Simulation summary

According to DD-RSH-CAM, Be at the In position (BeIn) in ZnInGaO₄ in R3m, rhombohedral has a (0/-) level relative to the valence band maximum of 2.21 eV and a (0/-) level's depth below the conduction band minimum of 2.26 eV.
According to r²SCAN, the Ca₂MgNi₂ (011) surface in Immm, orthorhombic (Mg-terminated, with CaNi beneath) has a work function Φ of 3.28 eV.
At the r2SCAN with HSE06 band edges level, Nb at the Hf position (NbHf) in Hf₂N₂Se in P6₃/mmc, hexagonal shows a (+/0) level relative to the valence band maximum of 1.46 eV and a (+/0) level's depth below the conduction band minimum of 0.01 eV.
According to r2SCAN+rVV10 with HSE06 band edges, Ge at the As position (GeAs) in As₂SeS₂ in P2₁/c, monoclinic (Wyckoff position 4e at (0.29, 0.67, 0.98)) has a zero-phonon line (ZPL) for electron capture at q = 0 of 1.07 eV, a Franck–Condon relaxation energy on electron trapping by the 0 charge state of 0.35 eV, an average phonon energy for electron capture in charge state 0 of 30 meV, a S (Huang–Rhys, lower bound) for e⁻ capture at q = 0 of 11.8, a classical electron capture barrier for charge state 0 of 0.37 eV and an emission peak energy for radiative electron capture in charge state 0 of 0.72 eV.
According to r2SCAN with HSE06 band edges, Cu vacancy in Cu2HgGeSe2S2 in C2 (in the growth that favours it most) has a formation energy ΔE_f with the Fermi level at the center of the bandgap of 0.45 eV.
According to HSE06, migration of the S_O–V_O pair in monoclinic HfO₂ (2+ charge state) has a (1 0 0) in-plane migration barrier of 2.47 eV.
According to r²SCAN, the Nb₃S₅ (100) surface in P1, triclinic (S-terminated, with S, Nb and S beneath and, on the other side, NbS-terminated, with S and NbS beneath) has an averaged surface energy E_surf of 0.92 J m-2 and a half the trace of the mean surface stress tensor (tensile positive) of 0.7 N/m.
At the r2SCAN+rVV10 level, the C₁₆H₂₆Cu₂N₄O₁₂ (001) surface in P-1, triclinic (terminated by H (out of H₂O), with CN and CH₃ beneath, from the bulk band edges) shows an electron affinity of 4.29 eV.
According to r²SCAN, the Fe₇Ir (100) surface in P4/mmm, tetragonal (terminated by 4 Fe, with Fe₃Ir beneath and, on the other side, Fe₃Ir-terminated, with 4 Fe beneath) has an averaged surface energy E_surf of 2.53 J m-2 and a half the trace of the mean surface stress tensor (tensile positive) of 2.0 N/m.
At the HSE06 level, a Rh antisite on the Zr site (RhZr) in NaRhZrO₄ in Imma, orthorhombic shows a (0/-) level relative to the valence band maximum of 0.58 eV, a (0/-) level's depth below the conduction band minimum of 2.50 eV, a (-/2-) level relative to the valence band maximum of 2.39 eV and a (-/2-) level's depth below the conduction band minimum of 0.69 eV.
At the r2SCAN+rVV10 with HSE06 band edges level, O at the N position (ON) in AgC₃N₂H₆S in P-1, triclinic (2i site at (0.4, 0.26, 0.93), in equilibrium with the host's decomposition products) (remark: further charges may be stable) shows a formation energy at the VBM for charge state +1 of -0.43 eV, a formation energy at the VBM for charge state 0 of 1.82 eV and a formation energy at the VBM for charge state -1 of 4.04 eV.
According to r²SCAN, the (110) surface of GdAg2In in Fm-3m (ending in GdAg2In over GdAg2In) has a surface energy of 1.11 J m-2.